First-principles data

At the r2SCAN+rVV10 level, MoSr24Si7O7N (space group P1, No. 1) shows a formation energy of -1.3 eV/atom.
According to r2SCAN meta-GGA, the (310) surface plane of SnSc4O (space group C2/c, No. 15) has a surface energy of 1.3 J/m2.